{"formula": "La2CoAlO6", "sg": "P4/mmm", "case": "-1% biaxial strain in the (100) plane", "xc": "PBE", "c lattice constant [angstrom]": 3.785, "theoretical density [g/cc]": 6.952, "mean nearest-neighbor separation [angstrom]": 2.050, "minimum first-shell distance around Al [angstrom]": 1.892, "longest Al–neighbour distance in the first coordination sphere [angstrom]": 1.897, "(100) out-of-plane strain [%]": 0.651}
{"formula": "WMoTe4", "sg": "Cm", "xc": "rev-vdW-DF2", "formation energy [eV/atom]": -0.2}
{"formula": "BaPbTi2O6", "sg": "P4mm", "xc": "HSE06", "computed energy gap [eV]": 2.8}
{"formula": "BaSrZr2O6", "sg": "Amm2", "case": "+1.5% biaxial strain in the (010) plane", "xc": "PET-OMat-S (machine-learned potential)", "strain energy [meV atom⁻¹]": 5.649, "mean in-plane stress (negative in compression) [GPa]": 3.883}
{"formula": "ZnCdSn2O6", "sg": "Cm", "xc": "MACE-MPA-0+D3(BJ) (machine-learned potential)", "average volume per atom [A^3/atom]": 13}
{"formula": "ZrTa2VN4", "sg": "Cmmm", "case": "at 3 GPa", "xc": "r2SCAN", "electronic density of states near the Fermi level (within about 0.2 eV) [states/eV per atom]": 0.438}
{"formula": "trizinc diantimonide", "sg": "Pn-3m", "xc": "r2SCAN", "average volume per atom [A^3/atom]": 25}
{"formula": "ordered Hf0.5Zr0.5N", "sg": "P4/mmm", "case": "on the lattice of HfTiN2", "xc": "LAK", "electronic density of states near the Fermi level (within about 0.2 eV) [states/eV per atom]": 0.277, "average band velocity magnitude at EF [10⁵ m/s]": 10.98}